## BaCa3Pb8 (space group R32, #155)
r²SCAN results
ΔHf: -0.29 eV per atom

## ZnSnAsSb (space group I212121)
HSE06 results
remark: doubtful: it includes the strain energy of another functional's geometry
ΔHf: -0.17 eV per atom

## AcLaTl2Se4 (space group P2/m, #10)
LAK results
remark: doubtful: it includes the strain energy of another functional's geometry
ΔHf: -1.68 eV per atom

## SrZrPb2O7 (space group C2)
SevenNet-l3i5 (machine-learned potential) results
ΔHf: -1.85 eV per atom

## SnCSi3 (space group Cm)
PBEsol results
ΔHf: 0.29 eV per atom

## BaRu2C2 (space group I4/mmm, #139)
PBEsol results
ΔHf: 0.07 eV per atom

## Ti6AgSn (space group P-6m2, #187)
LDA results
remark: doubtful: it includes the strain energy of another functional's geometry
ΔHf: -0.14 eV per atom

## Sc2NiAl (space group P4/mmm, #123)
PBEsol results
ΔHf: -0.49 eV per atom

## Ga3In2As4Sb (space group Imm2)
SCAN results
remark: doubtful: it includes the strain energy of another functional's geometry
ΔHf: -0.28 eV per atom

## Sr2Zn2O2SeTe (space group P3m1, #156)
r²SCAN results
ΔHf: -1.91 eV per atom

## AgAlCl3Br (space group P1)
r²SCAN results
ΔHf: -1.36 eV per atom

## K2SnHfTeSe3 (space group Pm, #6)
mBEEF results
ΔHf: -1.09 eV per atom

## VRu (space group P4/mmm, #123)
PET-OMat-S (machine-learned potential) results
ΔHf: -0.22 eV per atom

## ZnCd2STe2 (space group C222, #21)
LDA results
ΔHf: -0.37 eV per atom

## BaCl4 (space group P-1, #2)
r²SCAN results
ΔHf: -1.77 eV per atom

## Ca2Fe4B4ON (space group Cmmm, #65)
PBEsol results
ΔHf: -0.76 eV per atom

## CsGaPH (space group P3m1, #156)
LDA results
ΔHf: -0.43 eV per atom

## Hf3VC4 (space group Pmmm, #47)
LDA results
remark: doubtful: it includes the strain energy of another functional's geometry
ΔHf: -0.77 eV per atom

## Cu2ZnGa2Se5 (space group Cm, #8)
AM05 results
remark: doubtful: it includes the strain energy of another functional's geometry
ΔHf: -0.43 eV per atom

## Rh2PdAuNi4Ge4 (space group I4mm, #107)
HSE06 results
ΔHf: -0.47 eV per atom

## ScRhNiCu (space group F-43m, #216)
PBEsol results
ΔHf: -0.38 eV per atom

## Ca2MgSnN (space group P4/mmm, #123)
r²SCAN results
ΔHf: -0.82 eV per atom

## YHOSe (space group P21/m, #11)
PBEsol results
ΔHf: -2.03 eV per atom

## potassium ozonide (space group P21, #4)
LDA results
ΔHf: -0.83 eV per atom
observed: KO3 (I4/mcm): formation enthalpy = -259.4 kJ/mol (298 K)

## PbCl2F (space group I4/mmm, #139)
rev-vdW-DF2 results
remark: doubtful: it includes the strain energy of another functional's geometry
ΔHf: -1.29 eV per atom

## AgCd2GaSe4 (space group I-42m, #121)
AM05 results
remark: doubtful: it includes the strain energy of another functional's geometry
ΔHf: -0.50 eV per atom

## Ca4PI5 (space group C2/m, #12)
HSE06 results
ΔHf: -1.77 eV per atom

## WCo2Ni (space group P4/mmm, #123)
PBEsol results
ΔHf: -0.07 eV per atom

## LiSrAs (space group P-6m2, #187)
RPA@r²SCAN results
ΔHf: -1.09 eV per atom

## Sr3Al2SnGe (space group Imm2, #44)
HSE06 results
ΔHf: -0.55 eV per atom

## Mn2GaGe (space group I4mm, #107)
r²SCAN+rVV10 results
ΔHf: -0.07 eV per atom

## GdIr3Pt2 (space group P6/mmm)
PBEsol results
ΔHf: -0.44 eV per atom